Calculated properties

DFT-PBEsol gives Mn2FePtNi4 [Cmmm] (remark: doubtful: it relaxed to a cell whose proportions differ from the given one's by over 8%) an excess enthalpy over a mechanical mixture of Cmmm Mn₃PtNi₄ and Cmmm Fe₃PtNi₄ of 17.55 meV per atom, a ν (Hill average) of 0.288, a v_L (polycrystal) of 5.243 km s⁻¹, a transverse acoustic velocity v_T in polycrystalline form of 2.862 km s⁻¹ and an elastic Debye temperature θ_D of 420.7 K.